DFT results

Formula; Symmetry; System; Theory; Remark; Result
Rb2PdO2(010) slab; #36; 5.6 Å film; r2SCAN+D3(BJ); -; ionization energy 1.15 eV
CuAg3Pb2Te6; #1; -; r2SCAN meta-GGA; -; "density of electronic states g(E) within roughly 0.4 eV on either side of the Fermi level 0.449 states/eV per atom; mixing enthalpy with respect to Imm2 Cu2PbTe3 and Imm2 Ag2PbTe3 -0.273 meV per atom"
ZnGaNS; #26; -; DFT (PBEsol); -; "G_VRH 56.38 GPa; E_VRH 146.1 GPa; isotropic Poisson ratio (VRH) 0.295; polycrystalline longitudinal sound velocity 6.208 km s⁻¹; transverse wave speed c_T in a polycrystalline solid 3.345 km s⁻¹; elastic Debye temperature θ_D 451.5 K"
TiGeO4(100) slab; #12; 9.3 Å film; DFT-LDA; doubtful: it includes the strain energy of another functional's geometry; surface energy per unit area 1.47 J/m²
TaMoS2Se2; #156; -; PBEsol+DMFT; -; "highest long-lived on-site d-electron moment in the paramagnetic (PM) phase 0.000 μ_B; maximum instantaneous local moment of a d shell 1.759 μ_B"
La5CuBi3; #193; Co substituting for Cu (Co_Cu), 1 in 4; r2SCAN meta-GGA; -; "a-axis length 9.818 Å; lattice parameter c 6.804 Å; avg. dopant–NN distance (8 neighbors) 3.080 Å; ΔV/V (per-atom volumes) 0.361 %"
Ir2RhAl8; -; (001) film, about 11 Å thick (on the ordered crystal's own axes), with Ti for the outermost Al; HSE06 hybrid DFT; -; theoretical bandgap 0.00 eV
HfSeTe; -; neutral Se vacancy (site 2 of 3) in a sheet, 27-atom cell, from the pure elements; DFT (PBEsol); -; E_f 3.34 eV